Crystal; Functional; Remark; Rate per path of descending the step by exchange (25 °C) [s⁻¹]; Rate per path of descending the step by exchange (100 °C) [s⁻¹]; Rate per path of descending the step by exchange (250 °C) [s⁻¹]; Rate per path of descending the step by exchange (400 °C) [s⁻¹]
single Mg adatom at an A step (with a square microfacet) of Pd(111); transition-state theory on RPBE with PBEsol's prefactor; "the same calculation in r2SCAN+rVV10 missed its lab check on barriers; the slab's magnetism may be an artefact; the prefactor is assumed, and may be tenfold off"; 5.1e+06; 7.4e+07; 1.5e+09; 8.3e+09